DFT results

Q: What does HSEsol give for KLaTi$_2$O$_6$ in Fm$\bar{3}$m, #225?
A: The calculated band-gap energy is 3.20 eV.

Q: What does WC+SOC give for CsCl-type ZnTi?
A: The calculated band-gap energy is 0.00 eV.

Q: What does HSE06 give for KLaHf$_2$S$_6$ in P4/mmm, #123?
A: The calculated band-gap energy is 1.11 eV.

Task: estimate the PBE result for Cs2Nb2I3Br3 in Amm2 (+1% biaxial strain in the (001) plane).
Answer: calculated band-gap energy 0.74 eV

Q: What does PBE give for CdGa$_2$SnO$_6$ in P$\bar{6}$m2, #187 (at a pressure of 9 GPa)?
A: The calculated band-gap energy is 0.00 eV.

Task: estimate the LAK result for TaVO$_4$ in P2$_1$/c, #14 (with the lattice vectors of TaNbO$_4$).
Answer: calculated band-gap energy 0.40 eV

Q: What does r2SCAN give for Ru4Pb3Si in R3 (on the lattice of Ru4Ge3Si)?
A: The calculated band-gap energy is 0.00 eV.

Task: estimate the PBEsol result for t-Se (remark: doubtful: it relaxed to a cell whose proportions differ from the given one's by over 8%).
Answer: calculated band-gap energy 0.39 eV
As measured, it has a band gap of 1.81 eV.

Task: estimate the HSE06 result for YScInN$_3$ in P3m1, #156 (-1.5% (0001) biaxial strain).
Answer: calculated band-gap energy 2.12 eV

Q: What does PBE+SOC give for an ultrathin sheet of MoSTe (in-plane ε$_{xx}$ = ε$_{yy}$ = +1%)?
A: The calculated band-gap energy is 0.82 eV.

Task: estimate the GLLB-SC result for ilmenite NaSbO$_3$.
Answer: calculated band-gap energy 5.66 eV
In experiments on it, the band gap is 3.6 eV (ilmenite).

Task: estimate the PBE0 result for Na₂RbBiI₆ in Fm3̄m, #225.
Answer: calculated band-gap energy 3.95 eV